With DFT-r2SCAN, we obtain for MnNiPd3 in Cmcm an electrons per atom (filled shells, Mn 3d) of 5.5, a band centre from the Fermi level (filled shells, Mn 3d) of -2.86 eV, an electrons per atom (filled shells, Ni 3d) of 8.7, a band centre from the Fermi level (filled shells, Ni 3d) of -1.88 eV, an electrons per atom (filled shells, Pd 4d) of 9.4 and a band centre from the Fermi level (filled shells, Pd 4d) of -2.92 eV. Calculations on ErK₃O₆Sm₂ in C2/m with DFT-r2SCAN yield a hole mass (along a) of 1.8 m_e, a hole mass (along b) of 1.9 m_e and a hole mass (normal to the ab plane) of 7.9 m_e.